DFT results

[DFT-PBEsol] orthorhombic Cr3Ga2Mn (Amm2, orthorhombic): enthalpy of formation = -0.10 eV atom⁻¹